Calculated properties

interstitial Be solute atom in hydrogen-containing amorphous silicon nitride (SiN:H, 20% H), charge +1, mean over cells' lowest sites / r2SCAN (remark: this method missed its lab check; the glass is a bond-switching model; an electronic state is unsure; the guest binds to a flaw of the glass in some cells) / distance from Be to its nearest neighbor: 1.64 Å
CSi (space group F4̄3m), Be dopant on the Si sublattice at the C-core Lomer dislocation (pure edge), Burgers vector 1/2⟨110⟩, line along ⟨110⟩, glide plane (001), core structure: 5/7 ring, one defect per 12.3 Å of line / r2SCAN (remark: the crystal between the cell's cores is strongly sheared) / distance between beryllium and its closest atom in the bulk, charge -1: 1.83 Å / Löwdin charge of Be in the bulk, charge state -1: 1.49 e / Hirshfeld moment on the Be atom in the bulk crystal (q = -1): 0.05 μB